Computed values

Calculations on the reaction Ru(C6H6)(chd) → Ru(C6H6)* + chd (Ru(C6H6)(chd) = (benzene)(1,3-cyclohexadiene)ruthenium) at a full inhibitor layer of (dimethylamino)trimethylsilane (bound by SiMe3(NMe2) + H* → SiC3H9* + C2H7N; 2.8 per nm²), less one molecule per cell, on OH-terminated amorphous SiO₂ (4.1 OH nm⁻²) (1.45 nm² supercell, gas pressure 10 Pa) with transition-state theory on HSE06-D3(BJ)//r2SCAN+rVV10 (remark: not checked against measurements; no saddle was found; one patch of a glass that a learned potential made; the products lie above the transition state; the slab has a lower form; with estimated vibrations) yield a common logarithm of the net per-site reaction rate in s⁻¹ at 150 °C, competition from other reactions ignored of -31.2, a common logarithm of the net per-site reaction rate in s⁻¹ at 250 °C, competition from other reactions ignored of -24.5 and a common logarithm of the net per-site reaction rate in s⁻¹ at 350 °C, competition from other reactions ignored of -19.9.